crystal	symmetry	system	functional	remark	surface formation energy [J/m²]
Mo₃C₂ (molybdenum carbide)	Cmcm	(011) surface plane	r²SCAN	-	2.29
o-Ni₄B₃	-	(311) surface plane, treated as non-magnetic	r²SCAN	-	2.38
Na2NiCuAl4Si2	I4/mmm	(001) surface, no spin	r²SCAN	-	0.23
As1 Nb1 O5	P4/n	(001) surface plane	r²SCAN	-	0.40
Ge1 N16 Si10 Ti1	Pm	(203̄) surface plane	r²SCAN	may be polar	2.27
MgSn₂S₃ (magnesium tin sulfide)	Pnma	(001) surface plane	r²SCAN	-	0.16
As1 Cu1 Ra4 S3	P6₃/mmc	(112̄2) surface plane	r²SCAN	perhaps lowered by a distortion	0.64
Be2Si2SbAs3	C2	(201) surface	r²SCAN	-	0.94
gamma-Ni₂SiO₄	-	(100) surface plane	r²SCAN	may be polar	2.17
C1 Hf2 I2	P2₁/m	(201̄) surface plane	r2SCAN+rVV10	-	0.14
CaLu2O4	P4122	(210) surface	r²SCAN	-	1.19
Ca3 Se1 Te2	P6₃/mmc	(101̄2) surface plane	r2SCAN+rVV10	-	0.76
N4 P2 Sn1	Cmm2	(110) surface plane	r2SCAN+rVV10	-	1.70
Heusler Co₂FeGe	Fm3̄m	(111) surface plane	r²SCAN	-	2.36
Ti3Cr2Tc2	R-3m	(11-26) surface	r²SCAN	-	2.64
Co1 F1 O1	Pmn2₁	(021) surface plane	r2SCAN+U	may be polar	0.87
NiIn₃ intermetallic	P3̄m1	(0001) surface plane, treated as non-magnetic	RPBE	-	0.52
RbScO₂ (rubidium scandium oxide)	P6₃/mmc	(0001) surface plane	r2SCAN+rVV10	-	0.81
Ag₂₀Bi₃RhF₃₂ (silver bismuth rhodium fluoride)	I4̄2m	(001) surface plane	r²SCAN	-	0.33
SnWO4	Pnna	(010) surface	r²SCAN	-	0.34
F2 K1 O4 Y3	P3̄m1	(0001) surface plane	r2SCAN+rVV10	may be polar	1.50
As1 Co1 I2 Sc2	P3m1	(011̄3) surface plane, treated as non-magnetic	r2SCAN+rVV10	may be polar	0.71
TaMnCoAl	F-43m	(111) surface, no spin	r²SCAN	may be polar	3.45
CaRh₃Ga₂ intermetallic	P6/mmm	(213̄0) surface plane	PBEsol	-	1.70